DFT results

- Sn<sub>2</sub>VNbO<sub>8</sub> (Immm): DFT (r2SCAN) volume 11.7 Å³/atom
- Al3PAs2 (I-4m2), (100) surface, 9.9 Å film: HSE06@PBE calculated band gap 1.46 eV